We ran LDA+SOC on SrPbFeBiO6 [F-43m] (remark: not the ground state) and found that its highest atom-resolved orbital moment mL in absolute value is 0.028 Bohr magnetons.
When Ag2 Au3 Ni3 [#42] is calculated with r²SCAN+SOC, the highest atom-resolved orbital moment mL in absolute value is 0.054 Bohr magnetons.
When C2 Eu1 [#139] (ε_biax = +3% in the (001) plane) is calculated with PBEsol+U+SOC, the highest atom-resolved orbital moment mL in absolute value is 0.026 Bohr magnetons.
We ran PBEsol+SOC on Co1 Re2 Sn3 [#65] (in the unit cell of Mn₂CoSn₃) and found that its highest atom-resolved orbital moment mL in absolute value is 0.141 Bohr magnetons.
When Bi2 Cu1 O6 Ru1 [#146] is calculated with PBEsol+SOC (remark: not the ground state), the highest atom-resolved orbital moment mL in absolute value is 0.026 Bohr magnetons.
We ran PBEsol+SOC on Cr1 Fe2 Pd2 [#139] (at 1.5 GPa) (remark: doubtful) and found that its highest atom-resolved orbital moment mL in absolute value is 0.063 Bohr magnetons.
We ran PBEsol+SOC on Al2 C1 La1 Mn2 [#123] and found that its highest atom-resolved orbital moment mL in absolute value is 0.013 Bohr magnetons.